O6 Sr2 Ti1 Zr1 (No. 99) by SevenNet-0 (machine-learned potential) -> ΔE_f -3.20 eV per atom